amorphous HfO2 with 6.7 OH groups/nm², surface Hf atom (bonded to 6 O, and to Cl of the adsorbate; 3.0 Å below the adsorbate-free surface's top heavy atom) beside intact adsorbed AlMeCl2, coverage 0.84 per nm² by r2SCAN ΔSCF on r2SCAN+rVV10 geometries (remark: its lab check passed, but had no case like this; one small patch, and a learned potential made the glass; partly dissociated, with a bond stretched by over 18%; its calibration, in a metal, may not carry over; less sure for a transition metal in a compound) -> core-level Hf 4f7/2 binding energy (from the vacuum level of the adsorbate-free surface, calibrated to one measured line) 21.02 eV